DFT results

Task: estimate the r2SCAN+rVV10 result for the reaction O-H* + MoO2Cl2 → O-MoO2Cl* + HCl at a full inhibitor layer of (3-aminopropyl)triethoxysilane (bound by APTES + H* → SiC7H18NO2* + C2H6O; 1.4 per nm²), less one molecule per cell, on amorphous SiO2 with 4.1 OH per nm² (1.45 nm² cell) (remark: one patch of a glass that a learned potential made; the slab has a lower form).
Answer: Bader charge of the reacting O atom at the transition state -1.43 e, Bader charge of the reacting H atom at the transition state 0.51 e, Bader charge of the reacting Mo atom at the transition state 2.60 e and Bader charge of the reacting Cl atom at the transition state -0.55 e